formula; case; theory; remark; migration energy for long-range transport measured from the global-minimum site, charge state +1 [eV]
hydrogen interstitial in low-density a-InGaZnO₄ with a density of 5.53 g cm⁻³; mean over samples; HSE06 (relaxed in HSE06); "a learned potential made the glass; the activation energy is too high, to judge by measurements"; 1.39